Computed values

Calculations on Bi_6 cluster on the clean m-HfO2(-111) surface (lowest flat-lying form) with r2SCAN+rVV10 (remark: the flat form isn't level) yield a shortest Bi-Bi internuclear distance in the cluster of 2.85 Å, a nearest-neighbor distance to a surface O atom of 2.18 Å, a Bader net charge on the supported cluster (positive = electron-deficient) of 0.35 e, a Hirshfeld-partitioned net spin moment on the supported cluster of 0.0 Bohr magnetons and a cluster–support adhesion energy, E_adh (gas-phase cluster fixed in the adsorbed geometry as reference, positive for binding) of 3.32 eV.
With r2SCAN+rVV10, we obtain for Bi4 cluster adsorbed on clean alpha-Al2O3(0001) (lowest heaped or upright form) a shortest Bi-Bi internuclear distance in the cluster of 2.98 Å, a nearest-neighbor distance to a surface O atom of 2.97 Å, a Bader net charge on the supported cluster (positive = electron-deficient) of 0.18 e, a Hirshfeld-partitioned net spin moment on the supported cluster of 0.0 Bohr magnetons and a cluster–support adhesion energy, E_adh (gas-phase cluster fixed in the adsorbed geometry as reference, positive for binding) of 1.29 eV.